crystal, space group, case, method, remark, result
WSSe, Pnma, "sheet, 2 layers", r2SCAN+D3(BJ), -, electron affinity 3.79 eV
LaCuZnGa2, I-4m2, -, PBEsol, -, density of states within about 0.4 eV of the Fermi level 0.437 states/eV per atom
ScAgZn2, Fm-3m, "(110) slab, 13.5 Å thin film", PBEsol, -, surface energy 1.37 J/m2
Ge2Si, Cmc2_1, -, MACE-MPA-0 (machine-learned potential), -, volume 22.4 Å³/atom
tetragonal scheelite BiVO4, I41/a, "Ru substituting for V, 1 in 4", vdW-DF, "doubtful: the moment doesn't fit the electron count, so bands are partly filled on this k-mesh", net spin moment of the cell 1.66 μB; largest spin moment on one atom 0.981 μB
Sr2Sn3O8, C2/m, -, PBEsol, -, bulk modulus 109 GPa
RhSbS3, -, "iridium substituting for rhodium in a sheet, substituted fraction x = 1/8", PBEsol, -, substitution energy 0.36 eV
CaRu2GeAs, I4mm, -, LDA, doubtful: it includes the strain energy of another functional's geometry, formation energy -0.60 eV/atom
Hf3PtSe8, P-3m1, -, HSE06+D3(BJ), -, theoretical widest gap near the Fermi level 0.771 eV; theoretical gap between filled and empty levels 0.771 eV
TiNi5, Cmmm, "(010) slab, 21.1 Å thin film", MS-PBEl, doubtful: it includes the strain energy of another functional's geometry, surface energy 2.29 J/m2
NbS2H, -, "Te substituting for S in a sheet, 1 in 18", r2SCAN, -, substitution energy 0.89 eV
InAlAsSb, Pmmn, "(100) slab, 7.5 Å thin film", LDA, -, work function 4.38 eV
YIrSi3, I4mm, "germanium substituting for silicon (5-fold site), substituted fraction x = 1/15", r2SCAN+D3(BJ)+SOC, -, density of states within about 0.4 eV of the Fermi level 0.261 states/eV per atom
Mg5VO6, C2/m, "S substituting for O (site 2 of 2), 1 in 18", PBEsol+DMFT, -, largest lasting moment of a d shell in the paramagnet 2.928 μB; largest instantaneous moment of a d shell 2.997 μB
LaRhGa5, P4/mmm, -, r2SCAN, -, lattice constant a 4.400 Å; lattice constant c 7.023 Å
Mn5Ga6, Immm, -, MACE-MPA-0 (machine-learned potential), -, volume 14.4 Å³/atom
Hf2Zr2NbN5, I4mm, -, r2SCAN+SOC, -, density of states within about 0.2 eV of the Fermi level 0.295 states/eV per atom
Mg2HgZn2Te5, Imm2, "neutral missing tellurium atom (next to 2 Hg and 2 Zn), 30-atom supercell", HSE06, -, theoretical widest gap near the Fermi level 2.238 eV; theoretical gap between filled and empty levels 2.238 eV
SrZn5, P6/mmm, "potassium substituting for strontium, substituted fraction x = 1/6", SOGGA, -, density of states within about 0.4 eV of the Fermi level 0.390 states/eV per atom
Al4TeSeS2, Cm, -, r2SCAN+D3(BJ), doubtful, hole mass (harmonic mean over directions) 0.435 m_e
Sb6S4Te5, C2/m, "nanosheet, 2-layer", rVV10, -, ionization energy 5.37 eV
GeSb3Se6, P1, "chlorine substituting for selenium (next to 1 Ge and 1 Sb), substituted fraction x = 1/18", LDA, "doubtful: the cells may differ in a second way, such as a distortion that only some of them made, so their differences needn't come from the stated change", density of states within about 0.4 eV of the Fermi level 0.445 states/eV per atom
Ag2HgSiSe3Te, Cm, "sulfur substituting for selenium (site 2 of 2), substituted fraction x = 1/12", r2SCAN, -, substitution energy -0.20 eV
ZrTiZnGa, I-4m2, -, LDA, -, density of states within about 0.2 eV of the Fermi level 0.813 states/eV per atom; mean Fermi velocity 3.132 10⁵ m/s